Computed values

According to r²SCAN, Cr2Rh3Ir4 (C2/m) has a mean Bader charge (Cr) of 1.07 e, a mean Bader charge (Rh) of -0.14 e and a mean Bader charge (Ir) of -0.44 e.

According to r²SCAN, TiWGe (Pnma) has a plasma frequency of 3.26 eV, a rms Fermi velocity of 3.86 ×10⁵ m/s, a resistivity times mean free path of 19.2 ×10⁻¹⁶ Ω m², a lowest plasma frequency of 2.77 eV, a highest plasma frequency of 3.63 eV and a resistivity times mean free path along best axis of 15.8 ×10⁻¹⁶ Ω m².

According to r²SCAN, SrNi12Si6 (R-3m) has an absorption of a small sphere in water (400 to 700 nm) of 21 μm²/μm³ and an absorption of a small sphere in water (700 to 1350 nm) of 6.2 μm²/μm³.

At the r²SCAN level, LaY3Pt2 (Pmc21) shows a states at Fermi level with spin-orbit coupling of 0.86 per eV per atom and a cohesive energy with spin-orbit coupling of 5.36 eV/atom.

According to r²SCAN, Hf8Si (I4/mmm) has a unscreened plasma energy of free electrons of 3.03 eV, a plasmonic quality −ε1/ε2 at 633 nm of 0.29, a sunlight absorbed by an opaque piece of 38 %, a daylight through a 10 nm film of 26 % and a mean interband ε2 from 800 to 2500 nm of 60.

According to r²SCAN, LaHfNi10 (Pmmm) has a mean Bader charge (La) of 1.43 e, a mean Bader charge (Hf) of 1.81 e and a mean Bader charge (Ni) of -0.32 e.

At the r²SCAN level, Zr2MoFe3 (R-3m) shows a magnetic moment of 0.00 μB/atom.

At the r²SCAN level, TiNi4P2 (P42/mnm) shows a volume of 11.5 Å³/atom.

According to r²SCAN, Mg6In2N (P4/mmm) has a mean Bader basin volume (Mg) of 7.5 Å³, a mean Bader basin volume (In) of 52.1 Å³ and a mean Bader basin volume (N) of 22.2 Å³.

According to r2SCAN+rVV10, La5Ge2P2 (Cmce) (remark: metallic, and in good metals electrons carry most of the heat) has a bulk over shear modulus of 2.30, a longitudinal sound speed of 4.16 km/s, a transverse sound speed of 2.18 km/s, a mean sound speed of 2.44 km/s, a Debye temperature of 242 K and a minimum lattice thermal conductivity of 0.53 W/(m K).

At the HSE level, Tl2Dy2ZrSe6 (C2/m) (remark: 4f levels left out) shows a calculated least direct gap of 2.11 eV, a calculated band gap with spin-orbit coupling of 1.43 eV and a calculated least direct gap with spin-orbit coupling of 2.04 eV.

At the r²SCAN level, SmYbS3 (Cmcm) (remark: 4f levels left out) shows a calculated band gap of 0.05 eV.

At the r²SCAN level, Y2OsB6 (Pbam) shows a nearest neighbours (B–B) of 1.72 Å, a nearest neighbours (Os–B) of 2.34 Å and a nearest neighbours (Y–B) of 2.60 Å.

According to HSE, Li2Cu5Si4O14 (P-1) has a calculated band gap of 4.08 eV.

According to r²SCAN, Y6NiCu2 (Immm) has a formation energy of -0.13 eV/atom.

According to r²SCAN, Zr3AuZn3 (Imm2) has a plasma frequency of 3.00 eV, a rms Fermi velocity of 3.20 ×10⁵ m/s, a resistivity times mean free path of 18.9 ×10⁻¹⁶ Ω m², a lowest plasma frequency of 1.62 eV, a highest plasma frequency of 4.08 eV and a resistivity times mean free path along best axis of 10.8 ×10⁻¹⁶ Ω m².

At the r²SCAN level, La2Zn3Ge (Fmmm) shows an electrons per atom (filled shells, La 5d) of 2.5, a band centre from the Fermi level (filled shells, La 5d) of -1.92 eV, an electrons per atom (filled shells, La 4f) of 0.2, a band centre from the Fermi level (filled shells, La 4f) of -1.43 eV, an electrons per atom (filled shells, Zn 3d) of 9.9 and a band centre from the Fermi level (filled shells, Zn 3d) of -7.38 eV.

At the r²SCAN level, Na5Pr4Ge4O16F (I-4) shows an electron density of states mass of 0.47 m_e, an effective density of conduction states at 300 K of 8.1e+18 per cm³, a distance to the next conduction band of 1.48 eV, a hole mass of 12 m_e, a hole density of states mass of 13 m_e and an effective density of valence states at 300 K of 1.2e+21 per cm³.

At the r2SCAN+U+rVV10 shifted to the HSE06 gap level, RbAgNiCl6 (P312) shows a refractive index at 589 nm (across c) of 2.66 and a refractive index at 589 nm (along c) of 1.49.

According to r²SCAN, CaAu2In2 (Pnma) has a resistivity times mean free path along worst axis of 28.2 ×10⁻¹⁶ Ω m².

According to r²SCAN, PrCo2Ga (P2/m) has a net moment without 4f moments of 0.97 μB per formula unit, a magnetisation without 4f moments of 0.16 T and a spin polarisation at Fermi level percent without 4f moments of 1.

According to r²SCAN, FeCuAl2 (P4/mmm) has a mean Bader charge (Fe) of -1.65 e, a mean Bader charge (Cu) of -1.44 e and a mean Bader charge (Al) of 1.55 e.

At the r²SCAN level, Mg8RhPd2 (C2/m) shows a plasma frequency of 5.44 eV, a rms Fermi velocity of 7.54 ×10⁵ m/s, a resistivity times mean free path of 13.4 ×10⁻¹⁶ Ω m², a lowest plasma frequency of 4.77 eV, a highest plasma frequency of 5.88 eV and a resistivity times mean free path along best axis of 11.7 ×10⁻¹⁶ Ω m².

At the r2SCAN+rVV10 level, Na2PuSnTe4 (P2/m) shows a resistivity times mean free path along worst axis of 104 ×10⁻¹⁶ Ω m² and a spin polarisation of current of -7 %.

At the r²SCAN level, Sc5BS4 (I4/m) shows a field gradient Vzz (B) of 0.53 ×10²¹ V/m², a field gradient's asymmetry (B) of 0.00, a quadrupole coupling size (B) of 0.521 MHz, a highest NQR line (B) of 0.261 MHz, a field gradient Vzz (S) of 1.28 ×10²¹ V/m² and a field gradient's asymmetry (S) of 0.42.

At the r²SCAN level, Nb2RuPd6 (C2/m) shows a mean interband ε2 from 800 to 2500 nm of 53.

According to r²SCAN, Zr9Ni2P4 (P4/mbm) has a permittivity at 633 nm (ε1) of 1.2 and a permittivity at 633 nm (ε2) of 19.

According to r²SCAN, YScSn (P4/nmm) has an elastic constant (C11) of 108 GPa, an elastic constant (C12) of 55.6 GPa, an elastic constant (C13) of 32.7 GPa, an elastic constant (C33) of 159 GPa, an elastic constant (C44) of 41.5 GPa and an elastic constant (C66) of 71.1 GPa.

At the HSE level, BaAg2MgF6 (P21/c) shows a calculated band gap of 4.16 eV.

At the r2SCAN+rVV10 level, Na3AsBr6 (P21/c) shows a volume of 27.2 Å³/atom.

At the r2SCAN+rVV10 level, C8H7ClFNO (Cc) shows an energy above hull of 285 meV/atom, a cohesive energy of 4.92 eV/atom and a density of 1.59 g/cm³.

According to r²SCAN, LaGd2Mg3Pd2Au (Amm2) has a states at Fermi level with spin-orbit coupling of 0.68 per eV per atom.